We ran transition-state theory on r2SCAN+rVV10 on Mo_1 on Cu(110) (remark: this method missed its lab check on barriers; the adatom is metastable, as it's lower once it enters or rearranges the surface; functionals disagree on its spin) and found that its surface-diffusion hop rate per path, second-lowest-barrier direction, 25 °C is 9.2e-10 s⁻¹, its surface-diffusion hop rate per path, second-lowest-barrier direction, 100 °C is 2e-05 s⁻¹, its surface-diffusion hop rate per path, second-lowest-barrier direction, 250 °C is 1.7 s⁻¹ and its surface-diffusion hop rate per path, second-lowest-barrier direction, 400 °C is 960 s⁻¹.